Crystal; Symmetry; System; Method; Remark; net magnetic moment μ [μ_B/atom]
tetragonal Ni4Pt; No. 139; spins ferromagnetic; r2SCAN meta-GGA; -; 0.67
tetragonal MnK2Cl4Br2; No. 139; +2.4% uniaxial strain along [001]; DFT (PBEsol); -; 0.33
CrRu2Pt6; C2/m; -; DFT (PBEsol); not the ground state; 0.06
rhombohedral CoMgLi2N2; No. 160; -; HSEsol; not the ground state; 0.50
rhombohedral CuLaF6; No. 166; on the lattice of AcCuF6; r2SCAN meta-GGA; -; 0.25
orthorhombic Cr2Mn2NbTa; No. 44; -; DFT (PBEsol); -; 0.25
trigonal Mo2VSn2Te10; No. 164; -; rVV10; -; 0.08
rhombohedral SbNiF6; No. 148; at 4.5 GPa; BLYP+SOC; -; 0.15
rhombohedral NiIn2Co5; No. 160; +2% biaxial strain in the (10-10) plane; HSE06 hybrid DFT; -; 1.33
rhombohedral DyKTe2; No. 166; -; r2SCAN meta-GGA; -; 1.23
tetragonal Ga2AuRh4Fe; No. 123; -1.5% biaxial strain in the (001) plane; r2SCAN meta-GGA; -; 0.56
TiMnCo2; P4/mmm; -; DFT-LDA; -; 1.05